Au-Cd compound Au5Cd8 (I-43m), neutral gold monovacancy (12-fold site), 26-atom cell, Cd-rich by r2SCAN (remark: doubtful) → formation energy E_f -0.01 eV
GaBP2 (P3m1), (11-20) surface, 5.2 Å film by SCAN → calculated minimum direct band gap 0.527 eV